Substitutional chromium in diamond cubic elemental silicon (charge -1, spin 3/2, about C3v symmetry, nucleus: Si with 3 Si at 2.32 Å and 1 Cr at 2.43 Å, 2.43 Å from the atom with the most spin) was studied in DD-PBE0 on HSE06 geometries (remark: the isotropic part lacks core polarization), where its isotropic ²⁹Si hyperfine coupling a equals 33.5 MHz and its axial ²⁹Si hyperfine coupling b (A∥ = a + 2b) equals -0.37 MHz.

Within r2SCAN on HSE06 geometries, a magnesium-for-silicon substitution in 4H-carborundum [P6_3mc, hexagonal] (4H polytype, charge +1, spin 3/2, on the quasi-cubic site of Si, about C3v symmetry, nucleus: Si with 4 C at 1.86 to 1.90 Å, 1.86 Å from the atom with the most spin, mean of 6 alike) (remark: the isotropic part lacks core polarization) is found to have an isotropic ²⁹Si hyperfine coupling a of 7.69 MHz and an axial ²⁹Si hyperfine coupling b (A∥ = a + 2b) of -0.32 MHz.